Simulation summary

We ran PET-OMat-S (machine-learned potential) on Bi1 Ni3 Sb1 Sn2 (space group Cm, no. 8) ((1,1) superlattice) and found that its θD^el is 248.9 K.

When Al2 As1 P1 (space group R3m, no. 160) is calculated with DFT (PBEsol), the θD^el is 442.8 K.